DFT results

Si(111) terminated with one H per outermost Si atom, etch step (*Si)SiCl3 + HCl(g) → *SiH + SiCl4(g) (HCl breaking the last Si-Si back bond), periodic surface cell, 1.15 nm² in area | HSE06-D3(BJ)//r²SCAN+rVV10 (remark: not checked against measurements) | pre-reaction adsorption energy, negative for a bound state -0.23 eV | ΔE (separated reactants → separated products) -0.19 eV | energy of the adsorbed product state with respect to the separated reactants -0.48 eV | E_des(product) 0.29 eV
amorphous SiO2 surface bearing 4.1 OH groups per nm², reaction O-H* + HfCl4 → O-HfCl3* + HCl (first ligand exchange), slab model with a 1.45 nm² lateral cell | r²SCAN+rVV10 (remark: not checked against measurements; one patch of a glass that a learned potential made; the reference surface relaxed to a lower form) | adsorption energy prior to reaction, negative for binding -1.25 eV | energy of the separated products relative to the separated reactants -0.57 eV | pre-desorption reaction energy, from separated reactants to adsorbed products -0.95 eV | energy required to desorb the gaseous product 0.38 eV